{"compound": "VMnAl2", "space_group": "F-43m", "system": "(110) surface, 4.1 Å film", "method": "SevenNet-0 (machine-learned potential)", "surface energy [J/m2]": 1.80}